Computed values

PBEsol on HSE06 geometries gives a defect pair of a Mg atom occupying a Si lattice site and a C atom occupying a Si lattice site (Mg_Si–C_Si) in low quartz (SiO2) (charge -1, spin 1/2, about C1 symmetry, nucleus: O with 1 Si at 1.66 Å, with the most spin) an isotropic ¹⁷O HFCC of -18.6 MHz, a ¹⁷O anisotropic hfi parameter (A∥ − a)/2 of -107 MHz, a ¹⁷O quadrupole coupling constant of -11.7 MHz and a net unpaired spin inside the atomic Voronoi polyhedron of 0.743 electrons.
DD-PBE0 on HSE06 geometries gives a Fe atom occupying an Al lattice site (Fe_Al) in alpha-Al2O3 (charge +2, spin 3/2, about C3 symmetry, nucleus: O with 4 Al at 1.84 to 2.00 Å, 3.51 Å from the atom with the most spin, mean of 3 alike) an isotropic ¹⁷O HFCC of -0.66 MHz, a ¹⁷O anisotropic hfi parameter (A∥ − a)/2 of -0.43 MHz, a ¹⁷O quadrupole coupling constant of 2.40 MHz and a net unpaired spin inside the atomic Voronoi polyhedron of 0.004 electrons.
DFT-HSE06 predicts that C on O's site next to interstitial H in monoclinic HfO2 (P21/c) (charge 0, spin 1/2, on the O site with 3 Hf at a mean 2.08 Å, about C1 symmetry, nucleus: O with 4 Hf at 2.12 to 2.25 Å, 2.62 Å from the atom with the most spin) (remark: this charge is never the stable one) has an isotropic ¹⁷O HFCC of -7.48 MHz, a ¹⁷O anisotropic hfi parameter (A∥ − a)/2 of -3.74 MHz, a ¹⁷O quadrupole coupling constant of -0.68 MHz, an asymmetry parameter of the electric-field-gradient (EFG) tensor of 0.53, a net unpaired spin inside the atomic Voronoi polyhedron of 0.022 electrons and an atomic s spin population ρs (PAW sphere) of 0.001 electrons.